First-principles data

DFT (r2SCAN) run on Ru2B3 (11-22) surface [P6_3/mmc, #194] finished: work function = 4.69 eV
DFT (r2SCAN) run on Y6O8(O2) [P2_1/c, #14] finished: net moment = 0.00 μB/atom
r2SCAN+rVV10 run on BPF6 [P1, #1] finished: energy of formation = -2.76 eV/atom
r2SCAN+rVV10 run on BiAl2Se5 [C2/m, #12] finished: net moment = 0.00 μB/atom
r2SCAN+rVV10 run on B2SeS2 [I-42d, #122] finished: net moment = 0.00 μB/atom
r2SCAN+rVV10 run on Pb3ZrO5 [P-1, #2] finished: density = 8.67 g/cm³, energy above competing phases = 31 meV/atom, cohesive energy = 5.37 eV/atom
DFT (r2SCAN) run on AlSi6 [R-3m] finished: volume = 20.4 Å³/atom
DFT (r2SCAN) run on zinc-blende BN finished: density = 3.50 g/cm³, energy above competing phases = 73 meV/atom, cohesive energy = 6.77 eV/atom; vs measured: density 3.48 g/cm³ (cubic, theoretical full density), cohesive energy 6.5 eV per atom (cubic, corrected for zero-point energy)